First-principles data

We ran DFT-r2SCAN on monoclinic Na2ZnGeO4 (space group Pc, no. 7) (remark: signs depend on the cell's orientation) and found that its NLO coefficient d11 is -0.68 pm/V, its NLO coefficient d32 is -0.31 pm/V, its NLO coefficient d31 is 0.26 pm/V, its NLO coefficient d13 is 0.15 pm/V, its NLO coefficient d12 is -0.13 pm/V and its NLO coefficient d33 is 0.03 pm/V.
When orthorhombic GaVO3 (space group Cmcm, no. 63) (at T = 600 K) is calculated with r2SCAN+U, the ω at 50% κ_ph accumulation is 111 cm⁻¹ and the ω at 90% κ_ph accumulation is 280 cm⁻¹.
We ran r2SCAN+SOC on electron carriers in clinopyroxene CaZnGe2O6 and found that its S (300 K, doping 1e+18 cm⁻³) is -362 μV K⁻¹, its S (300 K, doping 1e+19 cm⁻³) is -176 μV K⁻¹ and its S (300 K, doping 1e+20 cm⁻³) is -51 μV K⁻¹.
We ran DFT-r2SCAN on monoclinic ScNbO4 (space group C2/m, no. 12) and found that its dominant Raman mode frequency is 83 cm⁻¹, its area percentage of the strongest Raman peak is 21, its scattering efficiency of the strongest Raman line is 430 ×10⁻⁹ per cm per sr, its Raman scattering efficiency dS/dΩ summed over all modes is 2100 ×10⁻⁹ per cm per sr and its average electronic contribution to the dielectric constant is 4.29.
When MgZnO2 (space group I-42d) (at 600 K) is calculated with DFT-r2SCAN, the median phonon mean free path for heat conduction is 51 nm, the v_median of heat-carrying phonons is 3.7 km s⁻¹ and the median phonon scattering time for heat-carrying modes is 12 ps.
When tetragonal Rb4OBr2 (space group I4/mmm, no. 139) is calculated with r2SCAN+rVV10, the specific heat at constant volume at 298 K is 0.328 J/(g K).
When BaPt4As6 (space group C2/c) is calculated with DFT-r2SCAN, the averaged Ba self-IFC is 79 N/m, the averaged Pt self-IFC is 208 N/m and the averaged As self-IFC is 206 N/m.
When orthorhombic SrLaCoO4 (space group Cmcm, no. 63) is calculated with r2SCAN+U, the phonon cut-off frequency ν_max is 768 cm⁻¹, the mean phonon frequency is 306 cm⁻¹, the T_D derived from the average phonon frequency is 588 K, the largest gap in the phonon spectrum is 15 cm⁻¹, the zero-point vibrational energy is 57.0 meV per atom and the specific heat at constant volume at 298 K is 0.408 J/(g K).